Q: What does r2SCAN give for Cu3Au-type PdCu₃ (at T = 600 K)?
A: The median free path ℓ of the phonons that carry heat is 3.4 nm, the κ-weighted median phonon speed is 2.5 km/s and the τ_median of heat-conducting phonons is 1.4 ps.